cobalt disilicide (CoSi2) in Fm-3m, no. 225, argon trapped by the silicon vacancy, Ar with 4 Co and 6 Si neighbors | r2SCAN+rVV10 on rescaled r2SCAN geometries (remark: not checked against measurements) | Eb of interstitial Ar to the vacancy (no ZPE, Eb > 0 for attraction): 2.20 eV | Eb(Ar–vacancy) for interstitial Ar (positive = bound, incl. r²SCAN ZPE): 2.20 eV
rhodium aluminide (RhAl) in Pm-3m, no. 221, argon trapped by the rhodium vacancy, Ar with 8 Al and 6 Rh neighbors | RPBE on rescaled r2SCAN geometries (remark: not checked against measurements; the small cell strains the interstitial, raising its energy) | Eb of interstitial Ar to the vacancy (no ZPE, Eb > 0 for attraction): 5.85 eV | Eb(Ar–vacancy) for interstitial Ar (positive = bound, incl. r²SCAN ZPE): 5.87 eV